Computed values

| Crystal | System | Method | Remark | Result |
|---|---|---|---|---|
| unsupported 6-cation-layer (010) slab cleaved from ferroelectric o-Hf0.5Zr0.5O2 (Pca21) | polar axis c, Hf and Zr in alternate planes, with 1 HCl taken up on each face per 27 Å² cell | r2SCAN+rVV10 | not checked against measurements | mean cation–OH bond distance for 2-fold coordinated OH at the surface 2.12 angstrom; average Bader charge on surface OH groups coordinated to 2 metal atoms -0.67 e |
| unsupported 8-cation-layer (111) slab cleaved from ferroelectric o-HfO2 (Pca21) | polar axis c, with 1 × (OH⁻ added on the positive face and H⁺ added on the negative face) per 45 Å² cell | r2SCAN+rVV10 | not checked against measurements | average M–OH distance for OH bridging 2 metal centers on the P− side 2.19 angstrom; mean atoms-in-molecules (AIM) charge of OH shared by 2 cations on the negatively poled face -0.70 e |